Compound & Symmetry & Functional & Result \\
\hline
intermetallic HfRuSn & P$\bar{6}$2m & DFT-r2SCAN & minimum Ru–Sn interatomic distance 2.70 angstrom; minimum Hf–Ru interatomic distance 2.88 angstrom \\
strontium aluminum americium oxide (SrAl$_{3}$AmO$_{7}$) & Cmm2 & DFT-r2SCAN & minimum Al–O interatomic distance 1.73 angstrom; minimum Am–O interatomic distance 2.32 angstrom; minimum Sr–O interatomic distance 2.55 angstrom \\
scandium iridium antimonide (Sc$_{4}$IrSb) & P2$_{1}$/m & DFT-r2SCAN & minimum Sc–Ir interatomic distance 2.67 angstrom; minimum Sc–Sb interatomic distance 2.95 angstrom \\
ZrFe$_{2}$GeC & Cmcm & DFT-r2SCAN & minimum Fe–C interatomic distance 1.80 angstrom; minimum Fe–Ge interatomic distance 2.37 angstrom; minimum Zr–C interatomic distance 2.49 angstrom \\
Y3RhAl3Ge2 & P-62m & DFT-r2SCAN & minimum Rh–Al interatomic distance 2.65 angstrom; minimum Al–Ge interatomic distance 2.75 angstrom; minimum Y–Rh interatomic distance 2.87 angstrom \\
strontium plutonium nitride (SrPuN$_{2}$) & R$\bar{3}$m & DFT-r2SCAN & minimum Pu–N interatomic distance 2.39 angstrom; minimum Sr–N interatomic distance 2.73 angstrom \\
RbTaWO6 & Ima2 & DFT-r2SCAN & minimum W–O interatomic distance 1.77 angstrom; minimum Ta–O interatomic distance 1.96 angstrom; minimum Rb–O interatomic distance 2.96 angstrom \\
USr$_{2}$Rb$_{3}$Te$_{6}$ & C2/m & r²SCAN+rVV10 & minimum U–Te interatomic distance 3.02 angstrom; minimum Sr–Te interatomic distance 3.31 angstrom; minimum Rb–Te interatomic distance 3.58 angstrom \\
intermetallic Ca$_{2}$Zn$_{2}$Sn & Cmmm & DFT-r2SCAN & NN Zn–Zn separation 2.59 angstrom; minimum Zn–Sn interatomic distance 2.87 angstrom; minimum Ca–Zn interatomic distance 3.04 angstrom \\
rhodium palladium germanide (RhPd$_{3}$Ge$_{2}$) & Pmc2$_{1}$ & DFT-r2SCAN & minimum Pd–Ge interatomic distance 2.43 angstrom; minimum Rh–Ge interatomic distance 2.50 angstrom \\
intermetallic LaMg$_{7}$Zn$_{5}$ & Imm2 & DFT-r2SCAN & NN Zn–Zn separation 2.70 angstrom; minimum Mg–Zn interatomic distance 2.79 angstrom; NN Mg–Mg separation 2.90 angstrom; minimum La–Mg interatomic distance 3.33 angstrom \\
zirconium titanium sulfide (ZrTi$_{4}$S$_{8}$) & R$\bar{3}$m & DFT-r2SCAN & minimum Ti–S interatomic distance 2.42 angstrom; minimum Zr–S interatomic distance 2.54 angstrom \\